NbGe [Pnma] / DFT-r2SCAN / atomic volume: 17.9 Å3/atom
LaTaO4 [Pca21] / DFT-r2SCAN / volumetric mass density: 7.79 g/cm^3 / E_coh: 7.39 eV/atom